DFT results

Q: What does DFT (PBE) give for orthorhombic ordered Hf0.25Zr0.75O2 (Pmm2)?
A: The atomic volume is 13.0 Å^3/atom.

Task: estimate the DFT (PBE) result for tetragonal CdSnSSe (P4/mmm) (under 4 GPa).
Answer: atomic volume 22.7 Å^3/atom